1. glassy silicon boron zirconium oxide (Si0.61B0.3Zr0.09O1.85): r2SCAN+rVV10 (remark: a learned potential made the glass) density 2.353 g/cm³, Young's modulus 47.0 GPa, mean coordination of the cations 3.76, mean bond length 1.598 Å, formation energy -2.91 eV/atom
2. amorphous B38Si34Al28 oxynitride with 44% N: r2SCAN+rVV10 (remark: a learned potential made the glass) density 2.568 g/cm³, Young's modulus 125 GPa, mean coordination of the cations 3.68, mean bond length 1.659 Å, formation energy -1.99 eV/atom